Computed values

monoclinic ZrO2, Sr_Zr–Ge_Zr, charge -1, spin 1/2, about C1 symmetry, nucleus: Zr with 7 O at 2.00 to 2.36 Å, 2.15 Å from the atom with the most spin | HSE06 (remark: this charge is never the stable one; the isotropic part lacks core polarization) | axial ⁹¹Zr hyperfine coupling b (A∥ = a + 2b): -0.65 MHz